formula	space group	method	energy of formation [eV per atom]
orthorhombic RbCdAuS₂	Pcca, orthorhombic	PBE	-0.7